Crystal, Symmetry, Case, Theory, Remark, Result
AlN(0001) surface terminated by NH2 on three quarters of the top Al and by NH3 on the remaining quarter, -, "reaction Mo(MeCp)(CO)2(NO) → Mo(MeCp)(CO)(NO)* + CO (Mo(MeCp)(CO)2(NO) = dicarbonyl(methylcyclopentadienyl)(nitrosyl)molybdenum), 1.00 nm² cell", optB88-vdW//r2SCAN+rVV10, r2SCAN+rVV10 missed its lab check on barriers; the polar slab has an unscreened field, "E_TS − E_IS, with the adsorbed state as initial state (IS) 1.68 eV; ΔE_TS (vs. separated reactants) 0.85 eV"
"(Mg, O)-codoped zb-AlN (Mg on 2.08% of cation sites, O on 2.08% of anion sites)", -, "stress-free, one quasi-random Al47MgN47O cell", DFT-r2SCAN, not checked against measurements, "energy difference from the wurtzite phase, E − E_wurtzite 50.1 meV per formula unit"
α-cristobalite SiO2(101) with a single-silanol density of 4.9 nm⁻², -, "reaction O-H* + SiH2(NEt2)2 → O-SiH(NEt2)2* + H2 (first ligand exchange), 1.63 nm² cell", r2SCAN+rVV10, this method missed its lab check on barriers, "E(TS) − E(adsorbed reactants) 1.40 eV; transition state energy E_TS referenced to the non-interacting reactants 0.38 eV; activation barrier for the reverse reaction, starting from the adsorbed products 2.23 eV; overall activation energy (maximum energy increase from any state to any later state, including desorption) 1.40 eV"
polar Pca2₁ ZrO2 containing Cd on 3.12% of cation sites together with compensating O-site vacancies on 1.56% of O sites, -, "stress-free, one quasi-random Zr31CdO63 cell, uniform polarization reversal with the polar and spacer layers swapping roles", r2SCAN+rVV10, this method missed its lab check; real films switch at far lower fields, "E_c,int from the path's maximum slope, forward direction 8.8 MV/cm; theoretical intrinsic coercivity from the steepest slope of the polarization-reversal path, backward 7.8 MV/cm"
antiferroelectric orthorhombic (Pbca) Hf0.5Zr0.5O2 doped with nitrogen at 9.38% of the anion sites and compensated by vacancies at 4.69% of the oxygen sites, -, "stress-free, one quasi-random Hf16Zr16O55N6 cell", DFT-r2SCAN, not checked against measurements, shortest pseudocubic lattice parameter 5.058 angstrom; intermediate pseudocubic lattice constant 5.132 angstrom; pseudocubic long-axis length 5.201 angstrom
gamma-brass (Cu5Zn8), -, -, optB88-vdW//rev-vdW-DF2, not checked against measurements, G_f at 200 °C (harmonic phonon calculation) -0.088 eV/atom; G_f at 300 °C (harmonic phonon calculation) -0.087 eV/atom; G_f at 400 °C (harmonic phonon calculation) -0.085 eV/atom
"bare Si(100), with buckled dimers (p(2×2))", -, "band of the symmetric Si-C stretch of CH3 bonded to Si (one mode per cell) at the reacting site after the step SiMe3(NMe2) → SiMe3* + NMe2*, 1.2 nm² cell", rev-vdW-DF2, the product may have lower forms, average length of the stretching bonds 1.886 angstrom
isolated He⁰–O⁰ atom pair, -, "lowest electronic state found, head-on collision, by centre-of-mass energy", scalar-relativistic LDA, not checked against measurements, closest-approach distance at 1000 eV 0.1224 angstrom; closest-approach distance at 3000 eV 0.0556 angstrom
"CoCp(CO)2 adsorbed on hydroxylated α-Al2O3(0001), with 15.3 bridging OH per nm²", -, "coverage 0.73 per nm², intact", HSE06-D3//r2SCAN+rVV10, not checked against measurements, binding energy to the surface (negative if bound) -0.87 eV
"the aqueous conversion of [Ru(HO2)2(OH)2(H2O)2] (octahedral, triplet, ligand bound by 2 O, protonated at O ×2) to [Ru(HO2)2(OH)2(H2O)2] (octahedral, singlet, ligand bound by 2 O, protonated at O ×2)", -, "ligand, in any protonation state: peroxide", PBE0-D3(BJ)/SMD//B3LYP-D4 with no outer waters, not checked against measurements, standard free energy change ΔG° at 25 °C 10.1 kJ mol⁻¹
the reaction Ir(MeCp)(chd)* + O* → Ir(cyclo[CH2CHCHCHCHCH])(MeCp)* + OH* on Ir(111), -, "chd: 1,3-cyclohexadiene", rev-vdW-DF2, this method missed its lab check, reaction barrier referenced to the separately adsorbed reactants 1.29 eV
cleavage of the Si–N bond of the silicon nitride cluster model Si(NH2)F2-NHSiH3 by H3PO4 in aqueous solution, -, "3 further explicit waters, etchant at 1 mol/L, associative path", r2SCAN-D4/SMD//B3LYP-D4, this method missed its lab check, "relative Gibbs energy of the pre-reactive complex (25 °C, separated reactants as zero) 17.9 kJ mol⁻¹; free-energy difference at 25 °C (first intermediate, an adduct, minus separated reactants) -36.3 kJ mol⁻¹; Gibbs energy at 25 °C of the second transition state, where the silicon–oxygen bond forms, referenced to infinitely separated reactants -5.1 kJ mol⁻¹; Gibbs energy ΔG of the 2nd intermediate (addition complex) relative to the infinitely separated reactants at 25 °C -24.7 kJ mol⁻¹; ΔG(INT3, adduct) vs. separated reactants at 25 °C -57.5 kJ mol⁻¹; ΔG(INT4) vs. separated reactants (adduct, 25 °C) -72.8 kJ mol⁻¹"
B2 YAu, Pm-3m, r2SCAN structure, DFT-PBEsol, -, G/A (ballistic) across (001) 0.560 ×10¹⁵ S/m²; G/A (ballistic) across (110) 0.612 ×10¹⁵ S/m²; G/A (ballistic) across (111) 0.623 ×10¹⁵ S/m²
WC-type TaN, -, Ga_Ta defect, DFT-r2SCAN, not checked against measurements, "P_min, lowest principal value of the elastic dipole tensor P_ij (P > 0 for expansion) -1.0 eV; intermediate eigenvalue of the elastic dipole tensor (positive for lattice expansion) -1.0 eV; highest principal component of the elastic dipole tensor, P_max (positive for expansion of the host) 4.7 eV"
(0001) surface of β-Si3N4 with 6.0 NH2 nm⁻² and 6.0 NH nm⁻², -, "etch step (*N)2(*NH)Si(NH2) + SF4(g) → (*N)2(*NH)SiF + SF3(NH2)(g) (SF4 replacing NH2), 1.50 nm² cell", transition-state theory on HSE06-D3(BJ)//r2SCAN+rVV10, r2SCAN+rVV10 missed its lab check on barriers, "log10 of the reaction rate per free site (s⁻¹) from the gas at 1 Torr and 25 °C -15.8; log10 of the reaction rate per free site (s⁻¹) from the gas at 1 Torr and 250 °C -9.1; log10 of the reaction rate per free site (s⁻¹) from the gas at 1 Torr and 600 °C -5.4; log10 of the rate coefficient in s⁻¹ for crossing the activation barrier from the adsorbed state, 25 °C -12.1; log10 of the rate coefficient in s⁻¹ for crossing the activation barrier from the adsorbed state, 250 °C -2.0; log10 of the rate coefficient in s⁻¹ for crossing the activation barrier from the adsorbed state, 600 °C 3.3"
molecular O2 at an interstitial site in a-InGaZnO4 with a reduced density of 4.75 g/cm³, -, "charge -1, as a superoxide ion, with O bonded to In at 2.53 Å, In at 2.58 Å, and O bonded to Zn at 2.18 Å, In at 2.26 Å", DFT-r2SCAN, a learned potential made the glass, r(O–O) 1.322 angstrom; highest harmonic LVM wavenumber of the defect in a rigid host 1170 1/cm; Bader charge averaged over those O atoms -0.39 e
HfO2, P21/c, "baddeleyite structure, axes a < b < c, β = 100°, in compression along [010], other stresses relaxed", DFT-r2SCAN, past the first instability in r2SCAN, length of the most stretched Hf–O bond at 10% compressive strain 2.396 angstrom
β-Ga2O3, C2/m, "Va_Ga–Zr_Ga, in the lowest form on its migration path", DFT-PBEsol, depends on the cell's size; a rival form or path lies close; not checked against measurements, "minimum principal component of the elastic dipole tensor, charge state -2, Fermi level at the valence band maximum (positive for expansion) 2.4 eV; middle eigenvalue of the elastic dipole tensor, charge state -2, E_F at the valence band maximum (positive for lattice expansion) 8.2 eV; P_max(q = -2, E_F = E_VBM), largest eigenvalue of the elastic dipole tensor (positive = expansion) 17.0 eV"
reaction SnHCl(g) + e⁻ → SnH⁻(g) + Cl(g), -, -, PBE0-D3(BJ)//ωB97X-D3(BJ), not checked against measurements, thermodynamic energy threshold E_thr at 0 K 2.63 eV
isolated Cs⁰–Ta⁰ atom pair, -, "lowest electronic state found, classical scattering by the repulsive part of the potential, by centre-of-mass energy", scalar-relativistic LDA, not checked against measurements, transport cross section at 100 eV 5.86 Å²; transport cross section at 300 eV 3.76 Å²; transport cross section at 1000 eV 2.14 Å²; transport cross section at 3000 eV 1.20 Å²
decomposition of adsorbed CCHCHCHCCHCHC to adsorbed CHCHCHC and adsorbed CCHCHC on Rh(111) with 4.0 preadsorbed N atoms per nm², -, 1.01 nm² cell, rev-vdW-DF2, "not checked against measurements; the layer rearranges into a higher form than its reference, and a lower one may exist", Δ_rE for separately adsorbed species 0.51 eV
N on O's site in amorphous In-Ga-Zn oxide (In:Ga:Zn = 2:3:1), -, "at an O site originally bonded to Ga at 1.84 Å, Ga at 1.87 Å, In at 2.07 Å", DD-PBE0, "a learned potential made the glass; not checked against measurements, and a related check on crystals missed; one site in one model", "energy of reaction of ½N2 with the oxygen vacancy of charge 0 to give a filled site of charge -1 (Fermi level at the bottom of the conduction band, negative if energetically favourable) -0.19 eV; energy of reaction of ½N2 with the oxygen vacancy of charge +2 to give a filled site of charge -1 (Fermi level at the bottom of the conduction band, negative if energetically favourable) -2.67 eV"
"stack of α-In2Se3-type Ga2Se3 (fourfold side down), α-In2Se3-type Ga2Se3 (fourfold side up) and α-In2Se3-type Ga2Se3 (fourfold side up) (bottom to top) in AbBcA BaCcB CbAaC stacking", -, "sites lettered from the bottom, anions in capitals", optB86b-vdW, "not checked against measurements; rough, as the gap is nearly or fully closed", valence band maximum with respect to the top-surface vacuum level -4.112 eV; E_CBM w.r.t. the vacuum above the top surface -4.072 eV
reaction Si(OH)4(g) + e⁻ → Si(OH)3⁻(g) + OH(g), -, -, CCSD(T)//ωB97X-D3(BJ), not checked against measurements, thermodynamic energy threshold E_thr at 0 K 4.57 eV
H-terminated Si0.5Ge0.5(100)-(2×1) with one H per dimer atom, -, "etch step (*Si)Si(OH)3 + H2O(g) → *SiH + Si(OH)4(g) (H2O breaking the last Si-Si back bond; once the site has reacted with 2 H2O), at the Si that starts bonded to O at 1.63, O at 1.64, O at 1.65 and Si at 2.36 Å, whose 2.36 Å bond breaks, 1.22 nm² cell", RPBE//r2SCAN+rVV10, r2SCAN+rVV10 missed its lab check on barriers; one random arrangement of the alloy, E(TS) − E(adsorbed reactants) 1.41 eV; transition state energy E_TS referenced to the free reactants 1.25 eV
pair of neutral Cd atoms in vacuum, -, "lowest electronic state found, spin-unrestricted", scalar-relativistic LDA, unlike r2SCAN's, N↑ − N↓ at 0.6 Å separation 2; N↑ − N↓ at 1.5 Å separation 0.00
Si substituting for Hf at the 180° domain wall on (100) in ferroelectric orthorhombic (Pca2_1) HfO2, -, "with the tetragonal pattern kept and the polar layers in register, charge 0, defect at (0, 0, 0) of the non-polar parent's cell, one defect per 51 Å² of wall, wall moving with oxygen staying in its cation tetrahedron", PBEsol on r2SCAN+rVV10 geometries, not checked against measurements; the fixed cell favours places midway through a step; depends on the cell's width, overall migration barrier of the domain wall past the defect in the easier direction 0.880 eV; overall migration barrier of the domain wall past the defect in the harder direction 0.887 eV
"reaction intermediate of ScBr3 + Zn(C2H5)2 → Sc(C2H5)Br2 + Zn(C2H5)Br (ligand exchange, gas phase)", -, "singlet, with both the old and the new bonds, off the path", ωB97X-D3(BJ), -, Sc-Br bond length (bond that breaks during the reaction) 2.49 angstrom; bond order (Mayer) of the Sc–Br bond broken on going from reactants to products 0.89; Zn-C bond length (bond that breaks during the reaction) 2.16 angstrom; bond order (Mayer) of the Zn–C bond broken on going from reactants to products 0.51; Sc-C internuclear distance for the bond formed in going from reactants to products 2.22 angstrom; MBO(Sc–C) for the bond formed during the reaction 0.62
a shorted capacitor of polar (Pca21) Hf0.5Zr0.5O2 (001) between Mo-ended MoN(0001) electrodes, -, "8 cation planes thick, ordered alloy, NiAs-type MoN strained to fit the film, abrupt single-domain model, polarization counted from cubic fluorite", PBEsol on r2SCAN+rVV10 geometries, not checked against measurements; the electrode is strained by up to 8.1%, electric field in the film perpendicular to the interfaces (positive in the polarisation direction) 4.0 MV/cm
gas-phase reaction InMe2(dmp) → InMe(dmp) + Me, -, dmp: 3-dimethylaminopropyl, CCSD(T)//PBE0-D3(BJ), not checked against measurements, ΔH_diss(298 K) of the bond 276.0 kJ mol⁻¹
polar Pca2₁ ZrO2 containing Nd on 6.25% of cation sites together with compensating O-site vacancies on 1.56% of O sites, -, "(111) film at 0% biaxial strain, one quasi-random Zr30Nd2O63 cell", r2SCAN+rVV10, -, Born effective charge Z* of Nd (average) 4.18 e; Born effective charge Z* of Zr (average) 5.35 e; Born effective charge Z* of O (average) -2.68 e
Si dangling bond (backed by two Si and one O) with added H near the interface of HfO2/SiO2 on Si(001), -, "0.6 Å into the Si from interface 1, the upper (001) face of Si against SiO2", HISS, one site in one model; a lower structure may be missing; the same calculation in HSE06 missed its lab check, "passivation energy E_pass vs. molecular H2 (E_F = E_v + E_g/2 of Si, exothermic if negative) -1.34 eV"